Simulation summary

CdCN2 (R-3m), gap: HSE06, wavelength: 589, thickness: 500
functional: an independent-particle absorption spectrum (r²SCAN, shifted to HSE06's gap)
Abbe number: 27.7

VLiO3 (R3c), gap: own, wavelength: 589, thickness: 500
functional: r2SCAN meta-GGA
Abbe number: 6.6

ThGeO4 (I41/amd)
functional: r²SCAN with independent particles and HSE06's gap
Abbe number: 50.2

WO3 (P6mm)
functional: an independent-particle absorption spectrum (r²SCAN+D4, shifted to HSE06's gap)
remark: on HSE06's gap
Abbe number: 17.3

V2ThCaO8 (I-4m2)
functional: r²SCAN with independent particles and HSE06's gap
Abbe number: 27.2

SiPCl (Pnnm)
functional: r²SCAN+D4 with independent particles and HSE06's gap
Abbe number: 14.9

SrHg(SCN)4 (I222), gap: HSE06, wavelength: 589, thickness: 500
functional: an independent-particle absorption spectrum (r²SCAN, shifted to HSE06's gap)
Abbe number: 12.5

NbRbO2Cl2 (P21/m), gap: HSE06, wavelength: 589, thickness: 500
functional: an independent-particle absorption spectrum (r²SCAN+rVV10, shifted to HSE06's gap)
Abbe number: 19.9

zircon-type VLuO4 (I41/amd)
functional: r²SCAN with independent particles and HSE06's gap
Abbe number: 27.7

Ba2O2F2 (C2/m), gap: HSE06, wavelength: 589, thickness: 500
functional: an independent-particle absorption spectrum (r²SCAN, shifted to HSE06's gap)
Abbe number: 53.5